When the reaction of the silicon oxynitride model cluster Si(NH$_{2}$)$_{2}$(OH)-OSiH$_{3}$ with HF in water to break the Si–O bond (extra explicit waters: 3, etchant: 1 M, mechanism: associative) is calculated with ωB97M-V/SMD//B3LYP-D4 (remark: this method missed its lab check), the Gibbs free energy of association of the separated reactants into the reactant complex at 25 °C is -1.1 kJ mol⁻¹, the G$_{rel}$ of the 1st TS (forming Si–O bond, 25 °C, zero at separated reactants) is 25.8 kJ mol⁻¹, the ΔG of the first intermediate (adduct) vs. separated reactants at 25 °C is 0.2 kJ mol⁻¹, the G$_{rel}$ of the 2nd TS (2 H transfers, T = 25 °C, zero at isolated reactants) is 14.4 kJ mol⁻¹, the Gibbs free energy of the second intermediate (adduct) relative to the separated reactants at 25 °C is -3.4 kJ mol⁻¹ and the TS3 Gibbs energy vs. free reactants (3 H transfers, 25 °C) is 13.9 kJ mol⁻¹. When CH$_{3}$NCH$_{2}$* → CH$_{3}$NCH* + H* on the Al-terminated θ-CuAl$_{2}$(001) surface is calculated with harmonic transition-state theory on RPBE//rev-vdW-DF2, the log10(k$_{f}$/s⁻¹) at 200 °C is 2.5, the log10(k$_{f}$/s⁻¹) at 300 °C is 4.5, the log10(k$_{f}$/s⁻¹) at 400 °C is 5.8, the 300 °C reverse rate constant per site at unit coverages, log10(k/s⁻¹) is 8.2 and the log10 of the fraction of gas-phase collisions with the surface that lead to reaction at 300 °C is -0.5. When BCl3 adsorbed on bare Si(100), with buckled dimers (p(2×2)) (1.18 nm² cell) is calculated with optB88-vdW//r2SCAN+rVV10 (remark: not checked against measurements), the E$_{ads}$ of the molecule (negative = bound) is -1.11 eV. We ran LC-ωPBE-D3(BJ)/SMD//B3LYP-D4 on the H$_{2}$O$_{2}$-induced oxidation in water of the Si–Sn linkage in a Si(OH)$_{3}$–SnH$_{3}$ cluster representing SiGeSn (3 additional explicit water molecules, 1 M etchant, stepwise oxidation) (remark: this method missed its lab check; the vibrations don't confirm a saddle) and found that its G$_{rel}$ of the 1st TS (forming Si–O bond, 25 °C, zero at separated reactants) is 60.7 kJ mol⁻¹. When the cubic Mo$_{3}$Si (111) surface in #223 (outer planes as cut: Mo3/Si/Mo3/Si at depths of 0.0/0.7/1.4/2.1 Å) is calculated with optB88-vdW//rev-vdW-DF2 (remark: not checked against measurements), the work function φ is 4.27 eV. When the complex formed by Mg substituting for Si and C substituting for O in quartz (SiO$_{2}$) in #154 (charge state 0, C1 symmetry) is calculated with PBEsol at r2SCAN's lattice (remark: the ground state's spin is unsure), the C-O bond distance at the defect site is 1.351 Å. When an O atom (of a hydroxyl; neighbours Ga at 1.88 Å (which has 4 O), In at 2.14 Å (5 O); H at 1.002 Å; 1.0 Å from the defect) at interstitial H (charge -1; as a hydroxyl; nearest metals Ga at 2.4 Å, Zn at 2.7 Å, In at 2.7 Å, In at 2.9 Å and Ga at 2.9 Å) in low-density amorphous InGaZnO$_{4}$ (4.75 g/cm³) is calculated with r2SCAN ΔSCF (remark: a learned potential made the glass; it may ionize in a larger cell; metals trap two of the electrons, and in HSE06 such forms are almost never as stable as charge +1; without the cell's charged background, about 0.2 eV higher per unit of positive charge), the O 1s XPS binding energy shift vs. the mean over O atoms in the defect-free film is 0.67 eV. We ran DD-PBE0 + transition-state theory with r2SCAN prefactors on H_i defect in amorphous Ga-Zn oxide, cation ratio Ga:Zn = 1:2 (remark: a learned potential made the glass; the activation energy is too high, to judge by measurements) and found that its std. dev. over samples of the defect's diffusion activation energy, q = +1, 100–400 °C is 0.11 eV. When the gas-phase dissociation NH2Br → NH2 + Br is calculated with ωB97M-V//ωB97X-D3(BJ) (remark: not checked against measurements), the bond dissociation energy at 0 K is 2.10 eV. We ran r2SCAN+rVV10 on wurtzite AlN with B on 4.17% of the cation sites ((0001) film at -1% biaxial strain, one quasi-random Al46B2N48 cell, uniform polarization reversal through the layered hexagonal structure) and found that its transition-state cell volume normalized per cation site is 18.37 Å^3, its lattice parameter ratio c/a of the transition-state structure is 1.493 and its computed bandgap energy (at the transition state) is 4.23 eV. We ran rev-vdW-DF2 on the bond scission of adsorbed MoO$_{2}$F that gives MoO$_{2}$* and F* on molybdenum (111) (remark: this method puts whole depositions too far uphill) and found that its reaction energy relative to isolated adsorbed species, without coadsorbate interactions is 0.22 eV. When an isolated neutral Cd–Sb atom pair (lowest-lying electronic state obtained) is calculated with scalar-relativistic r2SCAN, the splitting between the two lowest-energy electron configurations found (R = 0.8 Å) is 0.17 eV, the splitting between the two lowest-energy electron configurations found (R = 0.9 Å) is 0.95 eV, the splitting between the two lowest-energy electron configurations found (R = 1.2 Å) is 0.32 eV, the splitting between the two lowest-energy electron configurations found (R = 1.3 Å) is 0.39 eV, the splitting between the two lowest-energy electron configurations found (R = 1.4 Å) is 0.88 eV and the splitting between the two lowest-energy electron configurations found (R = 2 Å) is 0.87 eV.